Simulation summary

When Sr4CaCd in P4/mmm is calculated with HSE06, the computed VBM–CBM gap is 0.00 eV.
When Hf3WCo2Ge3 in Amm2 (same cell size and shape as Ti3WCo2Ge3) is calculated with GGA-PBEsol, the computed VBM–CBM gap is 0.00 eV.
When NbMoTe4 in Amm2 is calculated with BEEF-vdW, the computed VBM–CBM gap is 0.00 eV.
When HfSn4S4Se6 in P3m1 (+1% biaxial strain in the (0001) plane) is calculated with GW (G0W0 from PBE), the computed VBM–CBM gap is 1.21 eV.
When SmSeF in P4/nmm is calculated with GGA-PBEsol, the computed VBM–CBM gap is 0.00 eV.
When IrAlO4 in I41md is calculated with HSEsol, the computed VBM–CBM gap is 0.00 eV.
We ran LDA on MgCd2SSe2 in Imm2 and found that its computed VBM–CBM gap is 0.95 eV.
When IrZrTe4 in P2/m is calculated with HSE06, the computed VBM–CBM gap is 0.00 eV.
When Ba2Ga3Ge in Imm2 (on the lattice of Ba2Si3Ge) is calculated with LDA, the computed VBM–CBM gap is 0.00 eV.
When ordered Si0.5Sn0.5 in P63mc is calculated with r²SCANh, the computed VBM–CBM gap is 1.00 eV.
We ran r²SCAN on MgCd4Zn2Te7 in Imm2 and found that its computed VBM–CBM gap is 1.44 eV.
We ran mBJ on double perovskite Ba2YSbO6 in Fm-3m and found that its computed VBM–CBM gap is 5.31 eV.
When Pb2SnS3 in Amm2 is calculated with r²SCAN, the computed VBM–CBM gap is 0.98 eV.
When moly disilicide in Cmcm is calculated with OFR2, the computed VBM–CBM gap is 0.00 eV.
When wurtzite indium monoantimonide in P63mc is calculated with r²SCAN+D3(BJ) (remark: doubtful: the gap is so narrow that the bands may be crossed or inverted), the computed VBM–CBM gap is 0.05 eV. When InSb (sphalerite, F-43m) is measured, the band gap is 0.17 eV (300 K, direct).
We ran MS-B86bl on Nb3SnO6 in P6322 and found that its computed VBM–CBM gap is 0.00 eV.